r2SCAN on HSE06 geometries run on ferroelectric orthorhombic HfO₂, substitutional F on the O site adjacent to substitutional Mg on the Hf site, charge 0, spin 1/2, on the O site with 3 Hf at a mean 2.10 Å, about C1 symmetry, nucleus: O with 1 Mg at 2.10 Å and 2 Hf at 2.24 to 2.27 Å, with the most spin (remark: this charge is never the stable one; the electron may be partly the host's own; in a test radical the isotropic part was over 25% off the all-electron value) finished: ¹⁷O isotropic hyperfine coupling constant = -92.5 MHz, ¹⁷O anisotropic HFCC A_aniso (A∥ = A_iso + 2A_aniso) = -115 MHz